| compound | symmetry | case | functional | remark | result |
|---|---|---|---|---|---|
| Co1 Ga1 Sc1 Zn1 | F4̄3m | - | HSE06 hybrid DFT | - | formation energy -0.1 eV atom⁻¹ |
| Au1 Ba2 P2 Pd1 | P6̄m2 | - | r2SCAN meta-GGA | - | formation energy -1.1 eV atom⁻¹ |
| Au3 Pd1 | P6₃/mmc | - | PBEsol+DMFT | - | highest long-lived on-site d-electron moment in the paramagnetic (PM) phase 0.000 μB; max. instantaneous d moment 0.625 μB; quasiparticle mass enhancement 1/Z 1.014 |
| CaSiN2 | I-42d | at 15 GPa | r2SCAN meta-GGA | without LO-TO splitting | highest phonon wavenumber at q = 0 (without LO–TO splitting) 986 cm-1 |
| Al1 Au3 | R3̄m | - | r2SCAN+SOC | doubtful | Fermi-surface average of v_F 6.995 10⁵ m/s |
| Cu1 Ir1 | Pm3̄m | - | DFT-LDA | - | formation energy 0.3 eV atom⁻¹ |
| D019 WCo₃ | P6₃/mmc | -3% uniaxial strain along [0001] | PBEsol+DMFT | - | highest long-lived on-site d-electron moment in the paramagnetic (PM) phase 0.204 μB; max. instantaneous d moment 1.452 μB; quasiparticle mass enhancement 1/Z 1.479 |
| In1 Na1 Te2 | P3̄m1 | - | BEEF-vdW | - | C13 14.73 GPa; C33 44.45 GPa; C44 10.05 GPa; Poisson's ratio ν_H in the Hill approximation 0.314; v_L (polycrystal) 2.933 km/s; speed of sound (shear waves, polycrystal) 1.529 km/s |
| Hg2 S1 Se4 Zn3 | R3m | - | HSE06 hybrid DFT | - | calculated band-gap energy 0.8 eV |
| NbNi2 | I4/mmm | - | DFT-LDA | - | atomic volume 12 Å^3/atom |
| As1 Ga2 P1 Se6 Te2 | P1 | - | HSE06 hybrid DFT | - | calculated band-gap energy 1.1 eV |
| Nb1 Se4 Ti1 | P2/m | -2% biaxial strain in the (001) plane | rVV10 | - | atomic volume 22 Å^3/atom |
| Ge1 Li2 Se2 Te1 | Imm2 | +3% biaxial strain in the (001) plane, other dimensions held | r2SCAN meta-GGA | without LO-TO splitting | highest phonon wavenumber at q = 0 (without LO–TO splitting) 326 cm-1 |
| Pd2 W1 | Immm | +3% biaxial strain in the (001) plane, other dimensions held | HSE06 hybrid DFT | - | lowest optical phonon frequency at Γ (imaginary shown as negative) 98.09 cm-1 |
| K2CdZrO4 | I-4 | - | r2SCAN meta-GGA | - | electron effective mass m* 0.58 m0 |
| Ruddlesden-Popper Sr₃Fe₂O₆ | - | +1.5% shear strain between [001] and [110] | WC | not the ground state | magnetic moment per atom 0.8 Bohr magnetons per atom |
| Ca4 Cl1 H1 N2 | R3̄m | - | DFT-LDA | - | atomic volume 16 Å^3/atom |
| Mo1 P4 Ta1 Zr2 | Pmm2 | - | OFR2 | - | formation energy -1.0 eV atom⁻¹ |
| Ti5Pt3 | P-4m2 | - | EAM (force field) | - | K_0 153 GPa |
| NbCoGa2 | P4/mmm | -3% uniaxial strain along [100], other dimensions held | DFT (PBEsol) | - | magnetic moment per atom 0.1 Bohr magnetons per atom |
| K2 P2 S1 Se2 Te1 | P1 | - | DFT (PBEsol) | doubtful | electron effective mass m* 0.96 m0 |
| Ca4Se2BrCl3 | Cm | - | DFT (PBEsol) | - | K_0 13 GPa |
| Cl6 Pb1 Tl2 | P3̄m1 | - | HISS+SOC | - | lowest optical phonon frequency at Γ (imaginary shown as negative) -28.73 cm-1 |
| Cu1 Ru1 Si2 Sr1 | I4̄m2 | - | PET-OMat-S (machine-learned potential) | - | K_0 78 GPa |
| tetragonal SrHfO₃ | - | -1.5% biaxial strain in the (110) plane | optB88-vdW | - | atomic volume 13 Å^3/atom |
| Cd3 Se2 Sn1 Te2 | Fmm2 | - | DFT-LDA | - | density of electronic states g(E) within roughly 0.2 eV on either side of the Fermi level 0.197 states/eV per atom |
| H6 Na1 Os1 Sc1 | F4̄3m | - | DFT-LDA | - | harmonic mean of the directional hole effective masses 4.661 m0 |
| Au1 Ni1 Sn1 | I4/mmm | +1.5% uniaxial strain along [100] | SCAN+rVV10 | - | density of electronic states g(E) within roughly 0.2 eV on either side of the Fermi level 0.665 states/eV per atom |
| Al2 As3 P1 Sr3 | C2 | - | r2SCAN meta-GGA | - | electron effective mass m* 0.70 m0 |
| V5Zn | Cmmm | - | PET-OMAD-S (machine-learned potential) | without LO-TO splitting | highest phonon wavenumber at q = 0 (without LO–TO splitting) 292 cm-1 |
| ordered Ga₀.₅Al₀.₅P | P2/m | - | r2SCAN meta-GGA | - | arithmetic mean of the Voigt and Reuss shear moduli 52.54 GPa; Hill-averaged Young's modulus 129.6 GPa; Poisson's ratio ν_H in the Hill approximation 0.233; empirically predicted hardness H_V 7.934 GPa; v_L (polycrystal) 6.892 km/s |
| Ir1 Sb1 Te1 | P2₁3 | - | LDA+U | - | atomic volume 22 Å^3/atom |